Simulation summary

[rev-vdW-DF2] Al(N,N'-dimethylacetamidinate)Cl₂ fragment on Al/Rh-terminated RhAl(110), Me-amd: N,N'-dimethylacetamidinate: adsorption zero-point energy difference, adsorbed minus free state = 0.04 eV, total net Bader charge summed over the adsorbate atoms = -0.24 e, adsorption-induced work function change at a coverage of one adsorbate per 1.01 nm² = -0.59 eV, highest-frequency harmonic mode of the adsorbate = 3069 cm⁻¹
[DFT-HSE06] α-quartz SiO2 (P3221), C on Si's site next to C on Si's site, charge +1, spin 1/2, about C1 symmetry, nucleus: Si with 4 O at 1.60 to 1.66 Å, 1.66 Å from the atom with the most spin (remark: the isotropic part lacks core polarization): isotropic part of the ²⁹Si hyperfine tensor = 40.4 MHz, ²⁹Si anisotropic hyperfine parameter b (with A∥ = a + 2b) = -0.82 MHz
[DFT-r2SCAN] amorphous In-Zn mixed oxide with a molar In-to-Zn ratio of 1:1, In atom (bonded to 5 O; to 4 O without the defect; 3.78 Å from the defect) at interstitial H (charge +1; as a hydroxyl; nearest metals In at 2.5 Å, In at 2.7 Å, In at 2.7 Å, Zn at 2.8 Å and Zn at 2.9 Å) (remark: not checked against measurements; a learned potential made the glass; includes a lasting rearrangement of the glass; without the cell's charged background, about 0.2 eV higher per unit of positive charge; with the core hole its sign may differ): In 1s BE shift (initial state only) vs. mean In BE of the defect-free film = 0.43 eV, In 1s binding energy shift in the initial-state approximation, relative to the same atom without the defect = 0.10 eV
[binary-encounter-Bethe (BEB) theory on Hartree-Fock orbitals with an ωB97M-V threshold] gaseous SiBr(NMe2), name: bromo(dimethylamido)silicon (remark: not checked against measurements): σ_max (total electron-impact ionization) = 14.7 Å², electron energy at the ionization cross section maximum = 67 eV
[r2SCAN ΔSCF on r2SCAN+rVV10 geometries] fluorinated m-HfO₂(1̄11) at a coverage of 18.3 F atoms nm⁻², C atom (bonded to 3 H and C) of intact adsorbed EtSH, coverage 0.76 per nm² (remark: not checked against measurements; the surface is metastable, as it has a lower form; a bond of the surface opens): shift in carbon 1s binding energy from that of C bonded to 3 H and C in ethyl mercaptan vapor = 0.14 eV, initial-state part of the C 1s shift (relative to C bonded to 3 H and C in gaseous EtSH) = 1.05 eV, final-state (screening) part of the C 1s shift (relative to C bonded to 3 H and C in gaseous EtSH) = -0.91 eV
[optB88-vdW on rev-vdW-DF2 geometries] bare Cu(111) substrate, ordered monolayer of the alcohol C18H38O (R-OH → RO* + ½ H2, R = octadecyl) (remark: this kind of calculation missed its lab check): energetically most favorable coverage on a per-molecule basis (out of 3.64, 4.55 and 5.21) = 4.55 molecules/nm²
[rev-vdW-DF2] atomic Cl on the stepped Mo(321) surface, 1.8 Cl atoms/nm², most stable site (remark: this method missed its lab check on pure metals): adsorption energy (Cl taken from gaseous HCl minus ½ H2, negative if exothermic) = -2.41 eV
[HSE06 on r2SCAN geometries] amorphous phase of InGaZnO₄ (270 K/ps quench), O atom (bonded to 1 In, 2 Ga and 1 Zn; 3.44 Å from the defect) at interstitial H (charge +1; as a hydroxyl; nearest metals Ga at 2.4 Å, Ga at 2.6 Å, In at 2.7 Å, In at 2.8 Å and Ga at 2.9 Å) (remark: such values missed their lab check; a learned potential made the glass; the sign means little, as η is near 1): ¹⁷O quadrupolar coupling constant C_Q = -1.12 MHz
[HSE06-D3//r2SCAN+rVV10] CH2 adsorbed on Si(111), with one H on each top Si atom, coverage 0.87 per nm², reacted: CH3 (with H from the surface, on Si) (remark: not checked against measurements): E_ads for reactive adsorption from the gas phase (negative if exothermic) = -4.99 eV
[PBEsol on HSE06 geometries] monoclinic zirconia (P2₁/c), Va_{O} defect, charge -1, spin 1/2, on the O site with 4 Zr at a mean 2.21 Å, about C1 symmetry, nucleus: Zr with 6 O at 2.07 to 2.26 Å, 3.43 Å from the atom with the most spin (remark: not checked against measurements): ⁹¹Zr quadrupole coupling constant CQ = -34.4 MHz
[harmonic transition-state theory on optB88-vdW//rev-vdW-DF2] the reaction TaH2* → TaH* + H* on Si-terminated TaSi2(10-12) (remark: the same calculation in rev-vdW-DF2 missed its lab check on barriers; the surface itself rearranges): log10 k_fwd (s⁻¹) at 200 °C = 7.6, log10 k_fwd (s⁻¹) at 300 °C = 8.6, log10 k_fwd (s⁻¹) at 400 °C = 9.4, log10 of the reverse rate constant in s⁻¹ at 300 °C, per site at unit coverages = 10.6
[B2GP-PLYP-D3(BJ)//ωB97X-D3(BJ)] reaction InHCl₂(g) + e⁻ → InHCl⁻(g) + Cl(g) (remark: not checked against measurements): thermodynamic energy threshold E_thr at 0 K = 1.69 eV
[rev-vdW-DF2] CH₄ on Ru(101̄5) (remark: this method missed its lab check): E_ads (negative if bound) = -0.30 eV
[DFT-HSE06] alpha-Al2O3 (R-3c), Fe on Al's site, in its lowest form at each charge (remark: not checked against measurements): relaxation volume in charge state 0 = 4.2 Å³
[DFT-HSE06] trigonal lithium niobate, Cu_{Li} defect (remark: less sure for a partly filled d or f shell; a charge may not be stable; the carriers may be the host's own; the host's gap is unsure; this method missed its lab check): (+4/+3) defect level above the top of the valence band = 0.22 eV, (+4/+3) defect level below the bottom of the conduction band = 5.01 eV, (+3/+2) defect level above the top of the valence band = 0.36 eV, (+3/+2) defect level below the bottom of the conduction band = 4.87 eV
[DFT-HSE06] Hf₀.₅Zr₀.₅O₂/SiO₂/Si(001), Si atom (bonded to 3 O at 1.62 to 1.67 Å and 1 Si at 2.51 Å; 1.4 Å from the defect's centre; 2.4 Å into the amorphous SiO2 from the Si/SiO2 interface at the channel's upper face) at an O vacancy (charge 0; 2.2 Å into the amorphous SiO2 from the Si/SiO2 interface at the channel's upper face) in a stack (remark: one small model of the interface): ground-state intrinsic atomic orbital charge q_IAO of Si = 1.38 e
[DFT-r2SCAN] Cu substituting for Ru at the Σ5 (310)[001] symmetric tilt grain boundary in RuAl with the CsCl structure, substituting for Ru 0.6 Å from the boundary plane, one solute atom per 0.84 nm² (remark: not checked against measurements): segregation energy relative to a substitutional site in bulk RuAl (negative = favorable segregation) = 0.63 eV
[PBE0-D3(BJ)] the gas-phase reaction BHI2 → BI2 + H (remark: not checked against measurements): ΔHr(T = 298 K) = 406.2 kJ/mol, ΔrS(298 K, 1 bar) = 117 J/(mol K)
[rev-vdW-DF2] the reaction CH3N(CH2)CH2CH2N(CH3)CH3* → CH3N(CH)CH2CH2N(CH3)CH3* + H* on Al/Ni-terminated NiAl(110): C-H bond length in the transition state (breaking bond) = 1.77 Å, abs(ν_imag) at the TS, rigid slab = 787 cm⁻¹, net Bader charge of the adsorbate at the transition state = -1.16 e, E_ZPE(TS) − E_ZPE(IS) = -0.18 eV
[PBE0-D3(BJ)/SMD//B3LYP-D4] Si-H scission by HF (aq., Si(SiH₃)₂(OH)-H cluster for Si), 3 further explicit waters, etchant at 1 mol/L, associative path (remark: this method missed its lab check; in ωB97M-V/SMD it lies below a neighboring minimum, so is no barrier from that side): relative Gibbs free energy of TS1 (Si-F bond forming and 2 H transfers, 25 °C, separated reactants set to zero) = 60.0 kJ/mol
[DFT-r2SCAN] orthorhombic LaCuGe₂ (Cmcm), r2SCAN structure, axes c < a < b: ballistic conductance per unit area across the (001) plane = 0.320 ×10¹⁵ S/m², ballistic conductance per unit area across the (100) plane = 0.342 ×10¹⁵ S/m², ballistic conductance per unit area across the (010) plane = 0.199 ×10¹⁵ S/m², ballistic conductance per unit area across the (110) plane = 0.339 ×10¹⁵ S/m², ballistic conductance per unit area across the (101) plane = 0.307 ×10¹⁵ S/m², ballistic conductance per unit area across the (011) plane = 0.317 ×10¹⁵ S/m²
[r2SCAN+rVV10] (111) face of germanium capped with chlorine atoms, reaction SiH2(g) + Cl* → SiH2Cl* (insertion in a surface bond) at a surface Ge atom, 1.25 nm² cell (remark: not checked against measurements; a barrierless path may exist; other bonds change too; the products lie above the transition state; the saddle covers only part of the step): activation barrier from the start of the path = 1.23 eV
[HSE06 ΔSCF] a-Al₂O₃/a-Si₃N₄ stack, N atom (bonded to 3 Si at 1.67 to 1.74 Å; 5.7 Å into the amorphous Si3N4 from the interface) in a stack (remark: atoms' shifts narrowly missed their lab check; one small model of the interface): N 1s chemical shift from the average binding energy in the bulk-like region of the amorphous Si₃N₄ = -0.01 eV
[ωB97M-V//r2SCAN+rVV10] amorphous Si3N4 with 4.3 F and 4.3 NH per nm², (cyclopentadienyl)tris(dimethylamido)hafnium adsorbed, 1.16 nm² cell (remark: not checked against measurements; one patch of a glass that a learned potential made; the adsorbed molecule has a nearly broken bond; the slab has a lower form): molecular adsorption energy (negative if bound) = -1.33 eV